Computed values

Crystal & Case & Method & Lowest Wiberg bond order from Ce to the ligand's phosphoryl O & Highest Wiberg bond order from Ce to the ligand's phosphoryl O & Wiberg bond order from Ce to the ligand's alcohol OH & Lowest Wiberg bond order from Ce to water & Highest Wiberg bond order from Ce to water \\
\hline
[Ce(C$_2$H$_6$O$_7$P$_2$)(H$_2$O)$_6$]⁺ dissolved in water & capped square antiprismatic, doublet, ligand bound by 1 alcohol OH and 2 phosphoryl O, protonated at coordinated alcohol O and phosphoryl O ×2; ligand, in any protonation state: 1-hydroxyethane-1,1-diphosphonate & ωB97M-V/SMD//B3LYP-D4 with no outer waters & 0.40 & 0.45 & 0.23 & 0.27 & 0.29 \\